Computed values

Crystal & Space group & Case & Theory & Result \\
\hline
Ru$_3$Pd$_3$Al$_5$Sn & Cmm2, No. 35 & - & r2SCAN & density 8.500 g/cm³; mean nearest-neighbour distance 2.587 Å; cell parameter a 4.360 Å; unit-cell edge length b 13.09 Å; length of lattice vector c 6.000 Å; average distance from the Sn site to its 14 nearest neighbors 2.855 Å \\
ScAuGa & C2/m, No. 12 & - & r2SCAN & density 9.370 g/cm³; mean nearest-neighbour distance 2.644 Å; cell parameter a 10.07 Å; unit-cell edge length b 4.355 Å; length of lattice vector c 6.664 Å; β (conventional cell) 130.9 deg \\
SbAl$_7$P$_2$As$_6$ & Pm, No. 6 & - & HSE06 & density 3.705 g/cm³; mean nearest-neighbour distance 2.424 Å; cell parameter a 6.806 Å; unit-cell edge length b 4.023 Å; length of lattice vector c 13.54 Å; β (conventional cell) 96.28 deg \\
FeCo2Ni2Pt & Amm2 & Amm2 order with 71% unlike pairs & r2SCAN & density 11.42 g/cm³; mean nearest-neighbour distance 2.489 Å \\